Simulation summary

| formula | space group | case | theory | remark | result |
|---|---|---|---|---|---|
| B monomer on Mo(211) | - | - | RPBE | the same calculation in r2SCAN+rVV10 missed its lab check on barriers | ΔE_hop, easy direction 0.798 eV |
| gaseous GeCl2(NH3) | - | name: amminedichlorogermanium | G0W0@ωB97X-D3(BJ)//ωB97X-D3(BJ) | not checked against measurements | BE of occupied level 10 (levels counted from the highest, degeneracies grouped) 23.7 eV; BE of occupied level 11 (levels counted from the highest, degeneracies grouped) 24.4 eV; BE of occupied level 12 (levels counted from the highest, degeneracies grouped) 29.9 eV |
| W2C | P-31m | Re migration by the vacancy mechanism, on W's site, paired with a vacancy of W | RPBE on r2SCAN geometries | the same calculation in r2SCAN missed its lab check | Ea for diffusion at constant cv 2.51 eV |
| N on Si's site with added H near the interface of SiO2 on Si0.75Ge0.25(001) strained to Si | - | 8.1 Å into the Si0.75Ge0.25 from interface 1 | HISS | one site in one model; the passivant doesn't stay bonded at the defect; not checked against measurements | E_bind of H (isolated-atom reference, positive = stable against loss of the atom), same charge 0 with and without the atom 2.82 eV; energy cost of removing the bound H as a free atom with the Fermi energy at the valence band edge Ev of Si0.75Ge0.25 2.61 eV; BE w.r.t. free H atom (positive = bound, midgap EF in Si0.75Ge0.25) 2.82 eV; H removal energy referenced to the free atom at EF = Ev + Eg of Si0.75Ge0.25 (positive if bound) 2.53 eV |
| gaseous SnCl3(hfac)⁺ | - | doublet, cation of: trichloro(hexafluoroacetylacetonato)tin | ωB97X-D3(BJ) | - | charge on the Sn atom from Hirshfeld population analysis (HPA) 0.67 e; Hirshfeld net atomic charge on each chlorine -0.07 e; net Hirshfeld charge on the coordinated hfac 0.50 e; spin population (Hirshfeld) of the tin atom 0.01; Hirshfeld spin population per Cl atom 0.00; spin population on the hfacac ligand (Hirshfeld) 0.99 |
| amorphous In-Ga-O with In:Ga = 1:5 | - | Ga atom (bonded to 5 O; to 4 O without the defect; 3.80 Å from the defect) at an O vacancy holding one H (charge +1; as H on metal; the missing O was bonded to 3 Ga; nearest metals Ga at 1.8 Å, Ga at 2.0 Å, Ga at 2.1 Å, Ga at 3.1 Å and Ga at 3.6 Å) | HSE06 on r2SCAN geometries | such values missed their lab check; a learned potential made the glass | C_Q(⁷¹Ga) -20.4 MHz |
| the gas-phase dissociative ionization e⁻ + Se(NEt2)(OH) → Se(NEt2)⁺ + OH + 2 e⁻ | - | - | r2SCAN-D4//ωB97X-D3(BJ) | not checked against measurements | thermochemical threshold at 0 K 9.92 eV |
| near-interface N vacancy in HfO2/GaN(0001) | - | 1.5 Å into the GaN from interface 1, the Ga face, (0001), of GaN against HfO2, at a site bonded to 4 Ga, Fermi level at the VBM of GaN, against N2 molecules | HISS | one site in one model; not converged with the cell's size; not checked against measurements | formation energy for a defect charge of -2 11.92 eV; formation energy for a defect charge of -3 16.30 eV |
| gaseous SnMe3(vinyl) | - | name: trimethyl(vinyl)tin | binary-encounter-Bethe (BEB) theory on G0W0 levels//ωB97X-D3(BJ) | not checked against measurements | electron energy at the peak of the ionisation cross section 67 eV |
| N2OSi2 | Cmc21 | N-site C next to N-site C, charge -1, spin 1/2, about C1 symmetry, nucleus: N with 3 Si at 1.71 to 1.75 Å, 5.53 Å from the atom with the most spin | DFT-HSE06 | - | a_iso(¹⁴N) 4.92 MHz; nitrogen-14 anisotropic hyperfine parameter (A∥ − a)/2 0.63 MHz; ¹⁴N nuclear quadrupole coupling constant -2.24 MHz; quadrupole asymmetry parameter 0.09; ∫(ρ↑ − ρ↓) dV over the atom's Voronoi cell 0.012 electrons; l = 0 projected spin population in the atom's PAW sphere 0.002 electrons |
| Rh(211) precovered with 7.9 NH/nm² and bearing adsorbed Rh(C2H4)2(acac) | - | 1.78 nm² cell, acac: acetylacetonate | RPBE//rev-vdW-DF2 | the same calculation in rev-vdW-DF2 missed its lab check on clean surfaces; it binds differently on the clean surface | ΔE_ads relative to the clean surface (positive = weaker adsorption) 0.53 eV |
| initially bare Al(100), then modified (added O: 6.3 per nm²) | - | recoil ejection of O from the surface, kick along the outward normal to the O atom, which has 3 O-Al bonds to the surface and is outermost, 1.27 nm² cell at 0 K, one trajectory after a recoil of 11.14 eV | r2SCAN molecular dynamics | - | vertical rise Δz of O at 53.33 fs 3.54 Å; vertical rise Δz of O at 66.39 fs 4.07 Å |